Simulation summary

Task: estimate the r2SCAN result for tantalum(III) nitride in P-6m2 (WC-type, [0001] tension under a constant hydrostatic pressure of 4 GPa, other stress components relaxed, stress and strain relative to the hydrostatic state).
Answer: separation of the tantalum–nitrogen neighbours most extended by the load at 0% applied tensile strain 2.218 Å, separation of the tantalum–nitrogen neighbours most extended by the load at 1% applied tensile strain 2.225 Å, separation of the tantalum–nitrogen neighbours most extended by the load at 2.5% applied tensile strain 2.236 Å, separation of the tantalum–nitrogen neighbours most extended by the load at 5% applied tensile strain 2.255 Å, separation of the tantalum–nitrogen neighbours most extended by the load at 7.5% applied tensile strain 2.276 Å and separation of the tantalum–nitrogen neighbours most extended by the load at 10% applied tensile strain 2.297 Å